First-principles data

With SCAN+rVV10, we obtain for ScHfN in P-6m2 (under 10 GPa pressure) a theoretical electronic band gap of 0.00 eV.